compound  space group  system  functional  remark  result
HfZrO4  Pc  Sc on Hf's site next to Y on Zr's site, an ordered alloy  PBE0  the host may rearrange around Sc_Hf–Y_Zr(+1); the host may rearrange around Sc_Hf(+1)  binding energy (positive if they attract) (Sc_Hf(+1) + Y_Zr(0) → Sc_Hf–Y_Zr(+1)) 0.92 eV
zircon-type HfSiO4  -  vacancy on the Hf sublattice (VHf)  PBE0  -  metastable transition level above valence band (0/-1) 2.36 eV; metastable transition level above valence band (-1/-2) 1.94 eV; metastable transition level above valence band (-2/-3) 2.72 eV
Bi2BaB4O10  P21/c  Sn dopant on a Bi site (SnBi), 4e (0.27, 0.65, 0.63)  r²SCAN with HSE06 band edges  -  emission width at 300 K (hole capture at charge -1) 0.69 eV
orthorhombic Y2Mo3O12  Pbcn  (011) surface, ending in O (out of 3 O) over O, MoO, O, O, O, 2 O (out of 3 O) and O  r²SCAN  -  filled surface states above valence top 0.86 eV; tensile surface stress averaged over directions 0.8 N/m